{"compound": "AsGeSe", "space_group": "#52", "system": "aluminum interstitial defect (Alᵢ), using elemental reference phases for the atomic chemical potentials", "method": "HSE06 hybrid DFT", "remark": "a lower state may be missing; not checked against measurements", "defect formation enthalpy with the Fermi energy at midgap [eV]": 1.47, "stable charge state q at midgap EF [e]": 1, "formation energy at the VBM for charge state +3 [eV]": -1.94, "formation energy at the VBM for charge state +1 [eV]": 0.32, "formation energy at the VBM for charge state -1 [eV]": 3.42}
{"compound": "diamond cubic Si", "system": "gold interstitial defect (Auᵢ), spin-polarized, total moment 1 μB at charge state 0 and 0 μB at charge state -1, not the lowest-energy structure but a metastable one at charge state 0", "method": "HSE06 hybrid DFT", "remark": "one charge is never the lowest (negative U); such values missed their lab check", "ΔE_rel at q = 0, initial geometry q = -1 [eV]": 0.41}
{"compound": "NH₂(ads) → NH(ads) + H(ads) on the Ru(101̄5) surface", "method": "r2SCAN+rVV10//rev-vdW-DF2", "remark": "the same calculation in rev-vdW-DF2 missed its lab check", "activation barrier relative to the adsorbed reactant [eV]": 1.19}
{"compound": "gaseous CoCl(CO)", "system": "name: carbonylchlorocobalt", "method": "B2GP-PLYP-D3(BJ)//ωB97X-D3(BJ)", "remark": "not checked against measurements", "VIE [eV]": 9.76, "AIE [eV]": 9.27, "adiabatic EA [eV]": 1.21, "first VDE of the corresponding monoanion [eV]": 1.36}